First-principles data

Calculations on the La–Ti complex (La_Zr–Ti_Hf) in hafnium zirconate (Pc) (polar orthorhombic phase, Hf and Zr in alternate (001) planes, charge -2, spin 1/2, about C1 symmetry, nucleus: Hf with 7 O at 2.04 to 2.23 Å, 3.49 Å from the atom with the most spin) with HSE yield a net spin on the atom (in its Voronoi cell) of 0.001 electrons and a net d spin on the atom (in its PAW sphere) of 0.001 electrons. With PBEsol on HSE06 geometries, we obtain for the La–Cu complex (La_Al–Cu_i) in alpha-aluminium oxide (charge 0, spin 1/2, about C1 symmetry, nucleus: La with 9 O at 2.15 to 2.95 Å, part of the defect, 2.78 Å from the atom with the most spin) (remark: this charge is never the stable one) a net spin on the atom (in its Voronoi cell) of 0.091 electrons.